Simulation summary

Zr2S (P4/nmm) | r2SCAN+rVV10 | atomic volume: 19.7 A^3/atom